DFT results

Rb2CoPd2S4 (space group Fmmm) was studied in r²SCAN+rVV10, where its shortest Co–S bond length equals 2.22 Å, its shortest Pd–S bond length equals 2.35 Å and its shortest Rb–S bond length equals 3.47 Å.
Y2In3PuTe6 (space group C2/m) was studied in r²SCAN+rVV10, where its shortest Y–Te bond length equals 3.09 Å, its shortest Pu–Te bond length equals 3.14 Å and its shortest In–Te bond length equals 3.34 Å.
CaFeNiSi2 (space group I-4m2) was studied in r2SCAN meta-GGA, where its shortest Fe–Si bond length equals 2.30 Å, its shortest Ni–Si bond length equals 2.30 Å and its shortest Ca–Si bond length equals 3.09 Å.
Within r2SCAN meta-GGA, K3TcO3 (space group Cmcm) is found to have a shortest Tc–O bond length of 1.83 Å and a shortest K–O bond length of 2.69 Å.
Within r2SCAN meta-GGA, Zr6SnBi (space group Pm-3) is found to have a first-neighbor distance r(Zr–Zr) of 2.80 Å, a shortest Zr–Sn bond length of 3.16 Å and a shortest Zr–Bi bond length of 3.17 Å.
Sr2Cu3Ga4Ge (space group P-4m2) was studied in r2SCAN meta-GGA, where its shortest Cu–Ga bond length equals 2.49 Å, its shortest Ga–Ge bond length equals 2.59 Å and its shortest Sr–Ga bond length equals 3.24 Å.
Within r²SCAN+U+rVV10, CsV2Br6 (space group C2/m) is found to have a shortest V–Br bond length of 2.58 Å and a shortest Cs–Br bond length of 3.56 Å.
Within r²SCAN+rVV10, Tl2Cu2USe4 (space group C2/m) is found to have a shortest Cu–Se bond length of 2.44 Å, a shortest U–Se bond length of 2.82 Å and a shortest Tl–Se bond length of 3.26 Å.
Li2CaSiSe4 (space group I-42m) was studied in r2SCAN meta-GGA, where its shortest Si–Se bond length equals 2.27 Å, its shortest Li–Se bond length equals 2.56 Å and its shortest Ca–Se bond length equals 3.19 Å.
Within r2SCAN meta-GGA, La2MnNi2 (space group Immm) is found to have a shortest Mn–Ni bond length of 2.55 Å and a shortest La–Ni bond length of 2.92 Å.
Within r2SCAN meta-GGA, Sc3RuRh2Si3 (space group Amm2) is found to have a shortest Rh–Si bond length of 2.45 Å, a shortest Ru–Si bond length of 2.45 Å and a shortest Sc–Si bond length of 2.71 Å.
Within r2SCAN meta-GGA, Pr3(BO3)2Cl3 (space group P63/m) is found to have a shortest B–O bond length of 1.37 Å, a shortest Pr–O bond length of 2.44 Å and a shortest Pr–Cl bond length of 2.89 Å.
Within r2SCAN meta-GGA, FeRh5Ir6 (space group Immm) is found to have a shortest Fe–Ir bond length of 2.68 Å, a shortest Rh–Ir bond length of 2.68 Å and a first-neighbor distance r(Rh–Rh) of 2.69 Å.
Within r2SCAN meta-GGA, V4CuAlC2 (space group P-6m2) is found to have a shortest V–C bond length of 1.99 Å, a shortest V–Cu bond length of 2.64 Å and a shortest V–Al bond length of 2.73 Å.
C13H16O4 (space group P-1) was studied in r²SCAN+rVV10, where its shortest H–O bond length equals 0.98 Å, its shortest C–H bond length equals 1.08 Å, its shortest C–O bond length equals 1.22 Å and its first-neighbor distance r(C–C) equals 1.33 Å.
Within r2SCAN meta-GGA, VCr2Ga2 (space group C2/m) is found to have a shortest Cr–Ga bond length of 2.65 Å and a shortest V–Cr bond length of 2.66 Å.
Within r2SCAN meta-GGA, Rh5IrZn6 (space group Cmmm) is found to have a shortest Rh–Zn bond length of 2.58 Å and a shortest Ir–Zn bond length of 2.59 Å.
Within r2SCAN meta-GGA, Nb4Mo3Ir (space group Pmmm) is found to have a shortest Nb–Mo bond length of 2.74 Å and a shortest Nb–Ir bond length of 2.78 Å.
SrAl2Sb2 (space group R-3m) was studied in r²SCAN+rVV10, where its first-neighbor distance r(Al–Al) equals 2.54 Å, its shortest Al–Sb bond length equals 2.73 Å and its shortest Sr–Sb bond length equals 3.34 Å.
InPO4 (space group I-4) was studied in r2SCAN meta-GGA, where its shortest P–O bond length equals 1.54 Å and its shortest In–O bond length equals 2.03 Å.
Within r2SCAN meta-GGA, Ni2TeSe (space group R3m) is found to have a shortest Ni–Se bond length of 2.26 Å and a shortest Ni–Te bond length of 2.46 Å.
CsLuNiO3 (space group Cmcm) was studied in r²SCAN+U, where its shortest Ni–O bond length equals 1.92 Å, its shortest Lu–O bond length equals 2.24 Å and its shortest Cs–O bond length equals 3.06 Å.
Within r²SCAN+rVV10, Cs5TcO4F2 (space group Amm2) is found to have a shortest Tc–O bond length of 1.83 Å, a shortest Cs–F bond length of 2.89 Å and a shortest Cs–O bond length of 2.90 Å.
Within r2SCAN meta-GGA, Pd6PtGe (space group Cmmm) is found to have a shortest Pd–Ge bond length of 2.52 Å, a shortest Pd–Pt bond length of 2.70 Å and a first-neighbor distance r(Pd–Pd) of 2.71 Å.